Simulation summary

We ran r2SCAN+SOC on CuPtSc3 (space group No. 13) (2 + 2 superlattice) and found that its calculated bandgap energy is 0.00 eV.
We ran HSE06+D3 on GeS2Se2Si (space group No. 12) (2 + 2 superlattice) and found that its calculated bandgap energy is 2.72 eV.
When HfZrI4Cl2 (space group Pm) (2 + 2 superlattice) is calculated with HSE06+D3(BJ) (remark: doubtful: the cells may differ in a second way, such as a distortion that only some of them made, so their differences needn't come from the stated change), the calculated bandgap energy is 0.59 eV.
We ran LMBJ on Cd2Hg2Mg2S4SeTe (space group No. 8) (1 + 1 superlattice) and found that its calculated bandgap energy is 1.85 eV.
We ran B3PW91 on Al2Se3 (space group Imm2) and found that its calculated bandgap energy is 2.85 eV. Experimentally, Al2Se3 (defect wurtzite, P63mc) has a band gap of 3.1 eV (300 K).
We ran HSE06 on BaSrO4 (space group P-1) (2 + 2 superlattice) (remark: doubtful: two programs disagree under PBEsol) and found that its calculated bandgap energy is 4.19 eV.
When Mn2AlGa (space group P4/mmm) is calculated with PBEsol+DMFT, the calculated bandgap energy is 0.00 eV.
When TaTiIr10 (space group Pmmm) (1 + 1 superlattice) is calculated with LDA, the calculated bandgap energy is 0.00 eV.
We ran PBEsol+D3(BJ) on HInSnSr (space group No. 156) and found that its calculated bandgap energy is 0.35 eV.
We ran LDA on ScCuSi (space group P63/mmc) and found that its calculated bandgap energy is 0.00 eV.
When KO3Ti (space group No. 12) is calculated with B3PW91, the calculated bandgap energy is 3.63 eV.
We ran SOGGA on Na2O3Si (space group No. 36) and found that its calculated bandgap energy is 3.88 eV.
We ran r2SCAN on HP3-S2Si and found that its calculated bandgap energy is 3.55 eV.
We ran B1WC on Ba3O2Sn2Sr3 (space group No. 166) (1 + 1 superlattice) (remark: doubtful: the k-points may have missed a band edge, or a crossing of bands) and found that its calculated bandgap energy is 0.15 eV.
We ran HSE06 on Ba2BiOSbSr2 (space group No. 8) (2 + 2 superlattice) and found that its calculated bandgap energy is 1.38 eV.
When Ba2CPNI2 (space group Cm) is calculated with DD-RSH-CAM, the calculated bandgap energy is 4.41 eV.
We ran HSE06 on Cs2S4SeTe (space group No. 1) and found that its calculated bandgap energy is 1.89 eV.
When Ir5Ta3Ti3W (space group No. 65) (2 + 2 superlattice) is calculated with HSE06, the calculated bandgap energy is 0.00 eV.
We ran HSE06 on CoHf2Sb (space group No. 11) and found that its calculated bandgap energy is 0.00 eV.
When HfS4Ti (space group No. 164) (3 + 3 superlattice) is calculated with rVV10, the calculated bandgap energy is 0.18 eV.
When 1T-S2Ti is calculated with M06-SX, the calculated bandgap energy is 0.82 eV. Experimentally, S2Ti (P-3m1) has an optical gap of 0.7 eV (C6, 298 K, Ti1+xS2, x near 0).
When InLa2Ni4Pb (space group No. 10) (2 + 2 superlattice) is calculated with PBEsol, the calculated bandgap energy is 0.00 eV.
When CsP2RbZn2 (space group No. 164) is calculated with CAM-B3LYP, the calculated bandgap energy is 3.85 eV.
When AlCoNiTa (space group No. 166) (2 + 2 superlattice) is calculated with r2SCAN, the calculated bandgap energy is 0.00 eV.
We ran LDA on AsCu3PY (space group No. 164) (2 + 2 superlattice) and found that its calculated bandgap energy is 0.00 eV.
We ran mBEEF on hexagonal CW (space group No. 187) and found that its calculated bandgap energy is 0.00 eV. In experiments on it, the band gap is 0 eV (a metal, no gap).
We ran MGGAC on Co2NiZr2 (space group No. 71) and found that its calculated bandgap energy is 0.00 eV.
When MnCu4ZnAl2 (space group P4/mmm) is calculated with LDA, the calculated bandgap energy is 0.00 eV.
When a sheet of Ni3GaTe2 (two layers, turned 180°, Te over Te) is calculated with HSE06+D3(BJ), the calculated bandgap energy is 0.00 eV.
We ran LDA on Ca2Co2SiSn (space group No. 99) (1 + 1 superlattice) and found that its calculated bandgap energy is 0.00 eV.
We ran HSE06 on Al3Cu2 (space group No. 164) and found that its calculated bandgap energy is 0.00 eV.
When AuSr2 (space group No. 225) is calculated with PBEsol, the calculated bandgap energy is 0.00 eV.